Computed values

Calculations on atomic Al adsorbed on Al-terminated RuAl(100) precovered with 14.9 Al per nm² (supercell area of 1.07 nm²) with rev-vdW-DF2 (remark: this method missed its lab check on clean surfaces; the layer is metastable) yield a formation energy (against Al(s)) of -0.08 eV and a change in adsorption energy from the clean surface (positive if weaker) of -0.85 eV. Calculations on one impact of a neutral 25 eV F atom on clean Si(100)-p(2×2) with buckled dimers (impact along the surface normal, target point offset 0.1 Å from the highest Si, lateral distances 0.10 Å to top Si and 1.82 Å to subsurface Si (1.4 Å deep), substrate temperature 0 K) with r2SCAN molecular dynamics (remark: the pseudopotentials make the closest collision's repulsion too low; one trajectory, not a mean) yield a closest approach of the projectile to any Si atom of 1.03 Å and a greatest recoil energy of any of the slab's Si atoms of 27.45 eV. With HSE06 hybrid DFT, we obtain for N interstitial defect in a-HfO2/a-SiO2 sandwiched by two TiN(001) electrodes with 1.7 excess O/nm² (in the electrode's outer plane at interface 2 (with the amorphous SiO2), 8.6×10¹³ per cm²) (remark: one site in one model) a Bader charge of the N atom of -1.23 e. Calculations on C on O's site next to Hf on Zr's site in monoclinic ZrO2 (P21/c) (charge +1, spin 1/2, on the O site with 3 Zr at a mean 2.09 Å, about C1 symmetry, nucleus: O with 3 Zr at 2.05 to 2.15 Å, 2.75 Å from the atom with the most spin) with HSE06 hybrid DFT (remark: the sign means little, as η is near 1) yield a quadrupole coupling eQVzz/h of ¹⁷O of 0.54 MHz and a field-gradient asymmetry η of 0.91. With transition-state theory on HSE06-D3(BJ)//r2SCAN+rVV10, we obtain for the reaction O-Y(MeCp)2* + O3 → O-Y(MeCp)(MeCpO3)* (oxidant's insertion; following O-H* + Y(MeCp)3 → O-Y(MeCp)2* + MeCpH; the grafted Y is bonded to one O and one OH of the surface) on α-cristobalite SiO2(101) with 4.9 single silanols per nm² (1.63 nm² cell) (remark: not checked against measurements; an electron probably moves on adsorption; its electronic state is in doubt; one determinant describes ozone poorly; the surface has already gained unpaired spins) a log10 of the rate constant of crossing the barrier in s⁻¹ (from the adsorbed state, 100 °C) of 7.3, a log10 of the rate constant of crossing the barrier in s⁻¹ (from the adsorbed state, 200 °C) of 8.2, a log10 of the rate constant of crossing the barrier in s⁻¹ (from the adsorbed state, 300 °C) of 8.7 and a log10 of the rate constant of crossing the barrier in s⁻¹ (from the adsorbed state, 400 °C) of 9.1. With ωB97M-V//r2SCAN+rVV10, we obtain for the reaction O-H* + O-La(iPrCp)2* → (O)2La(iPrCp)* + iPrCpH (later ligand exchange; following O-H* + La(iPrCp)3 → O-La(iPrCp)2* + iPrCpH; the grafted La is bonded to one O and two OH of the surface) on hydroxylated hexagonal La2O3(0001) at a coverage of 10.0 OH per nm² (1.20 nm² supercell) (remark: r2SCAN+rVV10 missed its lab check on barriers) an activation barrier of 1.08 eV, a reverse barrier (from the adsorbed products) of 0.20 eV and an overall barrier (largest rise from any state to a later one, desorption included) of 2.00 eV. With LAK on r2SCAN geometries, we obtain for an O atom (bonded to 1 In, 1 Ga and 1 Zn; 3.43 Å from the defect) at an O vacancy with one H 4.4 Å away (charge -1; as H on metal; the missing O was bonded to 3 In; the metals nearest to the vacant site are In at 1.5 Å, In at 2.2 Å, Ga at 2.5 Å, In at 2.7 Å and In at 3.5 Å) in amorphous oxide with a metal composition of In:Ga:Zn = 3:1:2 (remark: such values missed their lab check; a learned potential made the glass; it may ionize in a larger cell; metals trap two of the electrons, and in HSE06 such forms are almost never as stable as charge +1; includes a lasting rearrangement of the glass) a quadrupole coupling C_Q of ¹⁷O of 2.83 MHz. With r2SCAN on HSE06 geometries, we obtain for Ag on Zn's site next to N on O's site in wurtzite ZnO (P63mc) (charge +3, spin 1/2, about Cs symmetry, nucleus: Zn with 4 O at 1.91 to 2.00 Å, 4.39 Å from the atom with the most spin, mean of 2 alike) a quadrupole coupling eQVzz/h of ⁶⁷Zn of -14.0 MHz and a net spin on the atom (in its Voronoi cell) of -0.001 electrons.